First-principles data

- tetragonal Y₅CSe₄ (I4/m, tetragonal): DFT-r2SCAN average Y Bader charge 1.73 e, average C Bader charge -2.42 e, average Se Bader charge -1.56 e